Calculated properties

formula	space group	theory	formation energy [eV per atom]
monoclinic Cs6Au5Br	C2/m	DFT (r2SCAN)	-0.59
monoclinic BaSrMg2	Cm	DFT (r2SCAN)	-0.01
MgFe4Pt5	P4/mmm	DFT (r2SCAN)	-0.43
tetragonal FeCo2Pt9	P4/mmm	DFT (r2SCAN)	-0.19
Sr5Zn2Ga5	C2/m	DFT (r2SCAN)	-0.35
rhombohedral manganese phosphorus trisulfide	R-3	r2SCAN+rVV10	-0.67
orthorhombic Zr2Zn3Al3	Pmmm	DFT (r2SCAN)	-0.49
monoclinic Mn2Ni3Pt2	C2/m	DFT (r2SCAN)	-0.33
Li3Co(CO3)(PO4)	P21/m	r2SCAN+U	-2.17
monoclinic CaGaO2Br	C2/m	DFT (r2SCAN)	-2.42
orthorhombic SrCa2Au6	Immm	DFT (r2SCAN)	-0.70
triclinic C16H8O9Sn3	P-1	r2SCAN+rVV10	-0.55
Ba2AsAt	R-3m	r2SCAN+rVV10	-1.66
monoclinic Cs2ThCl8	C2/m	r2SCAN+rVV10	-2.07
monoclinic Y2ZnGe	P21/m	DFT (r2SCAN)	-0.72
cubic HfIrPdZn	F-43m	DFT (r2SCAN)	-0.74
tetragonal NdPd2As2	I4/mmm	DFT (r2SCAN)	-0.93
SrEuCd2Pb2	P3m1	DFT (r2SCAN)	-0.57
cubic Mg6Pd16Si7	Fm-3m	DFT (r2SCAN)	-0.71
rhombohedral Zn7In6	R-3m	DFT (r2SCAN)	0.05
monoclinic Tl2BaFe3F12	C2/m	r2SCAN+U	-2.76
Yb2RhIrO6	C2/m	DFT (r2SCAN)	-2.15
trigonal NdAl2Ge2	P-3m1	DFT (r2SCAN)	-0.52
tetragonal TiPt2Cu	I4/mmm	DFT (r2SCAN)	-0.82